formula, symmetry, case, method, result
InGaSSe, R3m, -, r2SCAN+D4, electron effective mass 0.16 m_e
Cd3SSe2, P3m1, -, DFT-PBE, computed largest spacing between adjacent energy levels near the Fermi level 0.686 eV; computed occupied-unoccupied gap 0.686 eV
WIrO4(100) surface, P-421m, 9.2 Å thick film, DFT-PBEsol, ⟨dNN⟩ 1.904 Å; slab thickness between the outermost nuclei 9.070 Å; min. internuclear distance 1.813 Å
Sn3GeTe4Se4, -, sheet, PW91, electronic DOS in a window of about ±0.4 eV centered on the Fermi energy 0.445 states/eV per atom
HfTiN(100) surface, Cmmm, 13.9 Å thick film, DFT-PBEsol, ⟨dNN⟩ 2.108 Å; slab thickness between the outermost nuclei 12.93 Å; min. internuclear distance 1.999 Å
NaLiSe2, P3m1, -, revPBE, cell volume per atom 24.5 Å³ per atom
SnGe2SeTe2, Cm, "(010) surface, 6.3 Å film", DFT-PBEsol, ⟨dNN⟩ 2.652 Å; slab thickness between the outermost nuclei 4.343 Å; min. internuclear distance 2.350 Å
SnSi2GeO8, C2, -, DFT-PBEsol, average bond length from Si to its 4 closest atoms 1.632 Å; average bond length from Ge to its 4 closest atoms 1.744 Å
LiBeAs(100) surface, P4/nmm, 11.3 Å thick film, r2SCAN+D3(BJ), electron affinity (EA) 2.77 eV
In2AlSb2As, Imm2, "(100) surface, 6.6 Å film", r2SCAN+D3(BJ), computed minimum direct energy gap 0.794 eV
PbSnTe2(110) surface, P4/mmm, 19.4 Å thick film, DFT-r2SCAN, ionization potential 4.28 eV
La4S5O, Cm, -, MACE-MPA-0 (machine-learned potential), compression modulus 59 GPa
SrHfTe6, Amm2, -, PBE+D3(BJ), E_form -0.65 eV per atom
HfTaSi2, R-3m, -, DFT-PBEsol, electronic DOS in a window of about ±0.2 eV centered on the Fermi energy 0.539 states/eV per atom; mean Fermi velocity ⟨vF⟩ 4.730 10⁵ m/s
GeSi2(001) surface, C2/m, 22.5-Å-thick slab passivated with hydrogen, DFT (LDA), ionization potential 4.16 eV
Mo2S3Te, Cm, -, r2SCAN+D3(BJ), electron effective mass 0.61 m_e